amorphous InGaZnO4, O atom (bonded to 1 In, 1 Ga and 1 Zn; 3.66 Å from the defect) at an O vacancy (charge 0; the missing O was bonded to 2 In and 1 Ga; nearest metals In at 1.4 Å, Ga at 1.7 Å, In at 2.2 Å, Ga at 3.7 Å and Ga at 3.7 Å) / r2SCAN (remark: such values missed their lab check; a learned potential made the glass) / ¹⁷O quadrupolar coupling constant C_Q: 5.68 MHz / quadrupole asymmetry parameter η: 0.64
amorphous indium gallium zinc oxide with an atomic ratio of In:Ga:Zn = 1:1:4, O atom (bonded to 4 Zn at 1.94 to 2.00 Å), pristine structure from quench run 1 / LAK on r2SCAN geometries (remark: such values missed their lab check; a learned potential made the glass) / ¹⁷O quadrupolar coupling constant C_Q: -1.64 MHz
amorphous In-Ga-Zn oxide (In:Ga:Zn = 1:3:6), O atom (bonded to 1 In, 1 Ga and 2 Zn at 1.84 to 2.19 Å), defect-free, quenched sample 1 / LAK on r2SCAN geometries (remark: such values missed their lab check; a learned potential made the glass; the sign means little, as η is near 1) / ¹⁷O quadrupolar coupling constant C_Q: -3.64 MHz
amorphous indium gallium zinc oxide with an atomic ratio of In:Ga:Zn = 4:1:1, O atom (bonded to 2 In, 1 Ga and 1 Zn; 2.94 Å from the defect) at interstitial H (charge +1; as a hydroxyl; nearest metals Ga at 2.5 Å, In at 2.5 Å, In at 2.5 Å, Zn at 2.7 Å and In at 3.3 Å) / LAK on r2SCAN geometries (remark: such values missed their lab check; a learned potential made the glass; the sign means little, as η is near 1) / ¹⁷O quadrupolar coupling constant C_Q: -2.82 MHz